Simulation summary

With r2SCAN, we obtain for VNi5 (C2/m) (+0.5% uniaxial strain along [001]) a lattice parameter a of 7.894 Å, a b-axis length of 3.444 Å, a c of 5.002 Å, a calculated density of 8.897 g/cm^3, an average nearest-neighbor distance ⟨d_NN⟩ of 2.446 Å and a shortest bond length from Ni to its first coordination sphere of 2.446 Å.

With r2SCAN+rVV10, we obtain for Nb2Co (I4/mcm, no. 140) (+3% biaxial strain in the (110) plane, other dimensions held) a near-Fermi-level density of states (DOS, window half-width ≈ 0.2 eV) of 0.945 states/eV per atom, a strain energy of 36.73 meV/atom and a ⟨σ_∥⟩ (tension positive) of 11.89 GPa.